r²SCAN gives PdRhLaAs2 [P4/nmm] a La 5d projected DOS at the Fermi level (states/eV per La atom) of 0.30, a La 4f projected DOS at the Fermi level (states/eV per La atom) of 0.093, a Rh 4d projected DOS at the Fermi level (states/eV per Rh atom) of 0.41, a Pd 4d projected DOS at the Fermi level (states/eV per Pd atom) of 0.33, an As 4s projected DOS at the Fermi level (states/eV per As atom) of 0.045 and an As 4p projected DOS at the Fermi level (states/eV per As atom) of 0.32.
r²SCAN predicts that Au2Fe3 [I4/mmm] has a Fe 3d projected DOS at the Fermi level (states/eV per Fe atom) of 0.46 and an Au 5d projected DOS at the Fermi level (states/eV per Au atom) of 0.075.
r²SCAN gives Sn3Ni4MgSr2 [P-4m2] a Sr 4d projected DOS at the Fermi level (states/eV per Sr atom) of 0.51, a Ni 3d projected DOS at the Fermi level (states/eV per Ni atom) of 0.69, a Sn 5s projected DOS at the Fermi level (states/eV per Sn atom) of 0.042 and a Sn 5p projected DOS at the Fermi level (states/eV per Sn atom) of 0.64.
r²SCAN gives PdNi3Ca2P4 [P-4m2] a Ca 3d projected DOS at the Fermi level (states/eV per Ca atom) of 0.22, a Ni 3d projected DOS at the Fermi level (states/eV per Ni atom) of 0.70, a Pd 4d projected DOS at the Fermi level (states/eV per Pd atom) of 0.45 and a P 3p projected DOS at the Fermi level (states/eV per P atom) of 0.39.
r²SCAN gives Pt3NiY2Ge4 [P-4m2] an Y 4d projected DOS at the Fermi level (states/eV per Y atom) of 0.78, a Ni 3d projected DOS at the Fermi level (states/eV per Ni atom) of 1.03, a Pt 5d projected DOS at the Fermi level (states/eV per Pt atom) of 0.35, a Ge 4s projected DOS at the Fermi level (states/eV per Ge atom) of 0.081 and a Ge 4p projected DOS at the Fermi level (states/eV per Ge atom) of 0.39.
r²SCAN predicts that Pd2La2SbAs [P-6m2] has a La 5d projected DOS at the Fermi level (states/eV per La atom) of 0.40, a La 4f projected DOS at the Fermi level (states/eV per La atom) of 0.027, a Pd 4d projected DOS at the Fermi level (states/eV per Pd atom) of 0.041, a Sb 5s projected DOS at the Fermi level (states/eV per Sb atom) of 0.002, a Sb 5p projected DOS at the Fermi level (states/eV per Sb atom) of 0.043 and an As 4s projected DOS at the Fermi level (states/eV per As atom) of 0.002.
r²SCAN predicts that Rh2Y7Te2 [Imm2] has an Y 4d projected DOS at the Fermi level (states/eV per Y atom) of 0.79, a Rh 4d projected DOS at the Fermi level (states/eV per Rh atom) of 0.24, a Te 5s projected DOS at the Fermi level (states/eV per Te atom) of 0.010 and a Te 5p projected DOS at the Fermi level (states/eV per Te atom) of 0.047.
r²SCAN predicts that Ni3La2Si2 [P2_1/c] has a La 5d projected DOS at the Fermi level (states/eV per La atom) of 0.74, a La 4f projected DOS at the Fermi level (states/eV per La atom) of 0.070, a Ni 3d projected DOS at the Fermi level (states/eV per Ni atom) of 0.40 and a Si 3p projected DOS at the Fermi level (states/eV per Si atom) of 0.28.
r²SCAN predicts that Ir4ScLa2Ge3 [P-4m2] has a La 5d projected DOS at the Fermi level (states/eV per La atom) of 0.62, a La 4f projected DOS at the Fermi level (states/eV per La atom) of 0.082, a Sc 3d projected DOS at the Fermi level (states/eV per Sc atom) of 0.55, an Ir 5d projected DOS at the Fermi level (states/eV per Ir atom) of 0.35, a Ge 4s projected DOS at the Fermi level (states/eV per Ge atom) of 0.036 and a Ge 4p projected DOS at the Fermi level (states/eV per Ge atom) of 0.35.
r²SCAN predicts that Nb3FeS6 [P6_322] has a Fe 3d projected DOS at the Fermi level (states/eV per Fe atom) of 1.71, a Nb 4d projected DOS at the Fermi level (states/eV per Nb atom) of 0.74 and a S 3p projected DOS at the Fermi level (states/eV per S atom) of 0.12.
r2SCAN+U predicts that Fe3Co5Ca4Sr4O24 [P1] has a Sr 4d projected DOS at the Fermi level (states/eV per Sr atom) of 0.003, a Ca 3d projected DOS at the Fermi level (states/eV per Ca atom) of 0.005, a Co 3d projected DOS at the Fermi level (states/eV per Co atom) of 0.11, a Fe 3d projected DOS at the Fermi level (states/eV per Fe atom) of 0.098 and an O 2p projected DOS at the Fermi level (states/eV per O atom) of 0.12.
r²SCAN predicts that Na3Tl2RuO6 [C2/m] has a Tl 6s projected DOS at the Fermi level (states/eV per Tl atom) of 0.036, a Tl 6p projected DOS at the Fermi level (states/eV per Tl atom) of 0.042, a Ru 4d projected DOS at the Fermi level (states/eV per Ru atom) of 1.64 and an O 2p projected DOS at the Fermi level (states/eV per O atom) of 0.11.
r²SCAN predicts that Mo2Sc4C3S3 [C2/c] has a Sc 3d projected DOS at the Fermi level (states/eV per Sc atom) of 0.11, a Mo 4d projected DOS at the Fermi level (states/eV per Mo atom) of 0.18, a C 2p projected DOS at the Fermi level (states/eV per C atom) of 0.037 and a S 3p projected DOS at the Fermi level (states/eV per S atom) of 0.013.
r²SCAN gives Au8ZnSn2 [C2/m] an Au 5d projected DOS at the Fermi level (states/eV per Au atom) of 0.079, a Zn 3d projected DOS at the Fermi level (states/eV per Zn atom) of 0.006, a Sn 5s projected DOS at the Fermi level (states/eV per Sn atom) of 0.096 and a Sn 5p projected DOS at the Fermi level (states/eV per Sn atom) of 0.44.
r²SCAN gives Hf3RhGe3 [C2/m] a Hf 5d projected DOS at the Fermi level (states/eV per Hf atom) of 0.57, a Rh 4d projected DOS at the Fermi level (states/eV per Rh atom) of 0.48, a Ge 4s projected DOS at the Fermi level (states/eV per Ge atom) of 0.008 and a Ge 4p projected DOS at the Fermi level (states/eV per Ge atom) of 0.13.
r²SCAN gives Ru5CoTa6 [C2/m] a Ta 5d projected DOS at the Fermi level (states/eV per Ta atom) of 0.55, a Co 3d projected DOS at the Fermi level (states/eV per Co atom) of 0.30 and a Ru 4d projected DOS at the Fermi level (states/eV per Ru atom) of 0.37.
r²SCAN predicts that Ga2AgMgSc4 [R-3m] has a Sc 3d projected DOS at the Fermi level (states/eV per Sc atom) of 1.22, an Ag 4d projected DOS at the Fermi level (states/eV per Ag atom) of 0.12, a Ga 4s projected DOS at the Fermi level (states/eV per Ga atom) of 0.012 and a Ga 4p projected DOS at the Fermi level (states/eV per Ga atom) of 0.070.
r²SCAN predicts that Zn4ZrCa3 [P4/mmm] has a Ca 3d projected DOS at the Fermi level (states/eV per Ca atom) of 0.55, a Zr 4d projected DOS at the Fermi level (states/eV per Zr atom) of 0.99 and a Zn 3d projected DOS at the Fermi level (states/eV per Zn atom) of 0.007.
r2SCAN+rVV10 predicts that La3IrSe2 [Fddd] has a La 5d projected DOS at the Fermi level (states/eV per La atom) of 0.80, a La 4f projected DOS at the Fermi level (states/eV per La atom) of 0.072, an Ir 5d projected DOS at the Fermi level (states/eV per Ir atom) of 0.089 and a Se 4p projected DOS at the Fermi level (states/eV per Se atom) of 0.086.
r²SCAN gives Al6Fe6Nb [Immm] a Nb 4d projected DOS at the Fermi level (states/eV per Nb atom) of 1.48, a Fe 3d projected DOS at the Fermi level (states/eV per Fe atom) of 0.76 and an Al 3p projected DOS at the Fermi level (states/eV per Al atom) of 0.19.
r²SCAN predicts that Al2Cu5Fe [P4/mmm] has a Fe 3d projected DOS at the Fermi level (states/eV per Fe atom) of 1.06, a Cu 3d projected DOS at the Fermi level (states/eV per Cu atom) of 0.088 and an Al 3p projected DOS at the Fermi level (states/eV per Al atom) of 0.30.
r²SCAN gives Ga3PtMg2 [P6_3/mmc] a Pt 5d projected DOS at the Fermi level (states/eV per Pt atom) of 0.12, a Ga 4s projected DOS at the Fermi level (states/eV per Ga atom) of 0.050 and a Ga 4p projected DOS at the Fermi level (states/eV per Ga atom) of 0.23.
r²SCAN predicts that Zn2IrSi [P6_3/mmc] has an Ir 5d projected DOS at the Fermi level (states/eV per Ir atom) of 0.20, a Zn 3d projected DOS at the Fermi level (states/eV per Zn atom) of 0.007 and a Si 3p projected DOS at the Fermi level (states/eV per Si atom) of 0.24.
r²SCAN predicts that In3PdRu2Sc3 [P-62m] has a Sc 3d projected DOS at the Fermi level (states/eV per Sc atom) of 0.86, a Ru 4d projected DOS at the Fermi level (states/eV per Ru atom) of 0.88, a Pd 4d projected DOS at the Fermi level (states/eV per Pd atom) of 0.19, an In 5s projected DOS at the Fermi level (states/eV per In atom) of 0.044 and an In 5p projected DOS at the Fermi level (states/eV per In atom) of 0.71.
r²SCAN predicts that PdPt3 [I4/mmm] has a Pd 4d projected DOS at the Fermi level (states/eV per Pd atom) of 1.18 and a Pt 5d projected DOS at the Fermi level (states/eV per Pt atom) of 1.42.
r²SCAN predicts that Zn5Cu4Zr2 [Fmmm] has a Zr 4d projected DOS at the Fermi level (states/eV per Zr atom) of 0.72, a Cu 3d projected DOS at the Fermi level (states/eV per Cu atom) of 0.062 and a Zn 3d projected DOS at the Fermi level (states/eV per Zn atom) of 0.008.
r2SCAN+U+rVV10 gives FeS2O8 [C2/m] a Fe 3d projected DOS at the Fermi level (states/eV per Fe atom) of 0.021, a S 3p projected DOS at the Fermi level (states/eV per S atom) of 0.002 and an O 2p projected DOS at the Fermi level (states/eV per O atom) of 0.20.
r²SCAN gives NiYSi3 [Cmmm] an Y 4d projected DOS at the Fermi level (states/eV per Y atom) of 0.44, a Ni 3d projected DOS at the Fermi level (states/eV per Ni atom) of 0.23 and a Si 3p projected DOS at the Fermi level (states/eV per Si atom) of 0.14.
r²SCAN gives IrRh2Mg8 [C2/m] a Rh 4d projected DOS at the Fermi level (states/eV per Rh atom) of 0.28 and an Ir 5d projected DOS at the Fermi level (states/eV per Ir atom) of 0.34.
r²SCAN predicts that FeZrSc2 [Imm2] has a Sc 3d projected DOS at the Fermi level (states/eV per Sc atom) of 0.83, a Zr 4d projected DOS at the Fermi level (states/eV per Zr atom) of 0.86 and a Fe 3d projected DOS at the Fermi level (states/eV per Fe atom) of 0.72.
r²SCAN gives Ca2Ni16Zn [R3m] a Ca 3d projected DOS at the Fermi level (states/eV per Ca atom) of 0.13, a Ni 3d projected DOS at the Fermi level (states/eV per Ni atom) of 1.01 and a Zn 3d projected DOS at the Fermi level (states/eV per Zn atom) of 0.011.
r²SCAN predicts that AgZr2Sc [P4mm] has a Sc 3d projected DOS at the Fermi level (states/eV per Sc atom) of 0.90, a Zr 4d projected DOS at the Fermi level (states/eV per Zr atom) of 0.71 and an Ag 4d projected DOS at the Fermi level (states/eV per Ag atom) of 0.039.